Calculated properties

| compound | case | theory | remark | projection of the CBM state onto W [%] | minority-spin CBM minus majority-spin CBM [eV] |
|---|---|---|---|---|---|
| tungsten-doped rutile GeO2 (P42/mnm), 4.17% Ge-site substitution, 1.5×10²¹ cm⁻³ | periodic array of neutral dopants, at the undoped r2SCAN lattice, site symmetry mmm, no spin-orbit coupling | r²SCAN | not checked against measurements; another form is close in energy, and other methods may prefer it; dopant states pin the Fermi level, so the carrier count is an estimate | 0.7 | 0.020 |